When a C atom (in C2H8NSi; bonded to 3 H and N; one of 2 alike) of reacted SiH3(NMe2) (split into C2H8FNSi (with F from the slab, with no bond to the surface) and H (on Si)) on F-terminated Si(100)-(2×1) (one F per dimer atom) (at a coverage of 0.85/nm²) is calculated with r2SCAN+rVV10 (remark: other products may be lower), the shortest C-H bond distance is 1.09 Å, the length of the longest carbon–hydrogen bond is 1.10 Å, the bonded C–N distance is 1.45 Å and the z coordinate relative to the highest non-hydrogen atom of the slab without adsorbate is 2.4 Å.